r2SCAN on HSE06 geometries gives magnesium on a lattice site in cubic C (Fd-3m) (charge -1, spin 1/2, about C3v symmetry, nucleus: C with 3 C at 1.48 to 1.49 Å and 1 Mg at 1.83 Å, 3.03 Å from the atom with the most spin, mean of 3 alike) a net spin on the atom (in its Voronoi cell) of 0.045 electrons.

r2SCAN ΔSCF gives an O atom (neighbours Ga at 1.82 Å (which has 4 O), Zn at 1.89 Å (4 O), Zn at 1.94 Å (4 O)) in a-In–Ga–Zn–O with cation ratio In:Ga:Zn = 1:1:4 (pristine structure from quench run 4) (remark: not checked against measurements; a learned potential made the glass) a core-level O 1s binding-energy shift (relative to its element's mean in the defect-free film) of -0.13 eV.

BEEF-vdW on rescaled rev-vdW-DF2 geometries gives a single copper solute atom on a substitutional site 0.7 Å below the (111) surface of molybdenum (remark: the same calculation in rev-vdW-DF2 missed its lab check on pure metals) a substitution energy (Cu taken from solid Cu, Mo returned to solid Mo) of 0.32 eV.

r2SCAN+rVV10 gives O-deficient, Sb-doped monoclinic ZrO2 (P21/c), 12.5% of cation sites holding Sb and 3.12% of O sites empty for charge neutrality (relaxed lattice parameters and positions (zero stress), one Zr28Sb4O62 SQS, no configurational averaging) (remark: not checked against measurements) a Hill bulk modulus of 176 GPa and a Hill shear modulus of 76 GPa.

harmonic transition-state theory on rev-vdW-DF2 predicts that the reaction SiH2F2* → SiHF2* + H* on Si-terminated tetragonal WSi2(112) (remark: this method missed its lab check on barriers) has a log10 of the forward rate constant in s⁻¹ (200 °C) of 7.4, a log10 of the forward rate constant in s⁻¹ (300 °C) of 8.0, a log10 of the forward rate constant in s⁻¹ (400 °C) of 8.5, a log10 of the backward rate constant in s⁻¹ (300 °C, per site at unit coverages) of -0.7 and a log10 of the reaction probability per collision from the gas (300 °C) of -5.1.

optB88-vdW//rev-vdW-DF2 gives BCl3_ads on cobalt (0001) (remark: the same calculation in rev-vdW-DF2 missed its lab check) an adsorption energy (negative if bound) of -1.23 eV and a formation energy (against HCl(g), BH3(g) and H2(g)) of -3.65 eV.

LAK on r2SCAN geometries predicts that an O atom (bonded to 2 Ga and 1 Zn; 3.22 Å from the defect) at interstitial H (charge -1; as a hydroxyl; nearest metals Ga at 2.4 Å, Zn at 2.6 Å, Ga at 2.6 Å, In at 2.7 Å and In at 2.9 Å) in a-InGaZnO4 (cooling rate 3 K/ps) (remark: such values missed their lab check; a learned potential made the glass; metals trap two of the electrons, and in HSE06 such forms are almost never as stable as charge +1; includes a lasting rearrangement of the glass) has a quadrupole coupling C_Q of ¹⁷O of 4.85 MHz.

r²SCAN gives Ca-Ti co-doped wurtzite AlN with 16.7% Ca and 16.7% Ti on the cation sites ((0001) film, ε_xx = ε_yy = 0%, single SQS cell (Al32Ca8Ti8N48)) (remark: the same calculation in r2SCAN+rVV10 missed its lab check) an electromechanical coupling kt² of 6.4 %.

HSE06 (relaxed in HSE06) gives an interstitial O2 molecule in amorphous In-Ga-Zn oxide (In:Ga:Zn = 1:1:2) (at a site beside a void where it rests at charge 0 as a triplet O2 molecule, with O bonded to no metal, and O bonded to no metal) (remark: a learned potential made the glass; not checked against measurements, and a related check on crystals missed; one site in one model) a transition level below conduction band (0/-2) of 0.61 eV, a transition level below conduction band (0/-1) of 1.00 eV and a transition level below conduction band (-1/-2) of 0.22 eV.

B3LYP-D4/C-PCM with no outer waters gives [Al(C3H7NO2)(OH)(H2O)4]²⁺ in aqueous solution (octahedral, singlet, ligand bound by 1 carboxyl O, protonated at amine N; ligand, in any protonation state: β-alaninate) a highest harmonic wavenumber of 3836 cm-1.

LDA gives Ca-Ti co-doped wurtzite GaN with 16.7% Ca and 16.7% Ti on the cation sites (cell and ions relaxed to zero stress, one Ga32Ca8Ti8N48 SQS cell, single ferroelectric domain) (remark: not checked against measurements) an elastic constant C11 of 264 GPa, an elastic constant C12 of 133 GPa, an elastic constant C13 of 115 GPa, an elastic constant C33 of 241 GPa and an elastic constant C44 of 67 GPa.

scalar-relativistic r2SCAN predicts that an isolated pair of neutral N and Tl atoms (lowest electronic state found) has a highest occupied orbital energy (0.2 Å apart) of -3.34 eV, a highest occupied orbital energy (0.25 Å apart) of -3.55 eV, a highest occupied orbital energy (0.3 Å apart) of -5.32 eV, a highest occupied orbital energy (0.35 Å apart) of -6.11 eV, a highest occupied orbital energy (0.4 Å apart) of -6.32 eV and a highest occupied orbital energy (0.45 Å apart) of -6.77 eV.